Compound	Symmetry	Method	Calculated E_gap [eV]
Ag₂YZn₂	I4/mmm	GGA-PBEsol	0.00